DFT results

compound	case	theory	remark	result
free-standing ZrO₂ slab (parent phase: polar orthorhombic Pca21, orientation: (100), cation layers: 6)	c as the polar axis, uptake of 1 HCl per surface in a 26 Å² cell	r2SCAN+rVV10	not checked against measurements	polar displacement in the film's middle as a share of the bulk's (along the bulk's direction) 91 %; polar displacement of the cations relative to the anions in the film's middle (in-plane magnitude) 0.264 Å; polar displacement of the cations relative to the anions in the film's middle (out-of-plane magnitude) 0.000 Å
a free-standing (100) film of 6 cation layers cut from polar orthorhombic (Pca21) Hf0.5Zr0.5O2	polar axis c, Hf and Zr in alternate planes, with 2 × (O replaced by 2 F) on each face per 26 Å² cell	r2SCAN+rVV10	not checked against measurements	polar displacement in the film's middle as a share of the bulk's (along the bulk's direction) 101 %; polar displacement of the cations relative to the anions in the film's middle (in-plane magnitude) 0.290 Å; polar displacement of the cations relative to the anions in the film's middle (toward the positive face) 0.006 Å
a free-standing (110) film of 5 cation layers cut from polar orthorhombic (Pmn21) HfO2	indexed on a 3.4 × 5.1 × 3.8 Å cell, with 2 × (O replaced by 2 F) on each face per 47 Å² cell	r2SCAN+rVV10	not checked against measurements	polar displacement in the film's middle as a share of the bulk's (along the bulk's direction) 95 %; polar displacement of the cations relative to the anions in the film's middle (in-plane magnitude) 0.299 Å; polar displacement of the cations relative to the anions in the film's middle (out-of-plane magnitude) 0.000 Å
isolated ZnO(112̄0) slab of 10 cation planes built from the P6_3mc wurtzite phase	in-plane cell optimized, areas taken as A0 (as cut), no surface passivation	r2SCAN+rVV10	not checked against measurements	polar displacement in the film's middle as a share of the bulk's (along the bulk's direction) 102 %; polar displacement of the cations relative to the anions in the film's middle (in-plane magnitude) 0.635 Å; polar displacement of the cations relative to the anions in the film's middle (out-of-plane magnitude) 0.000 Å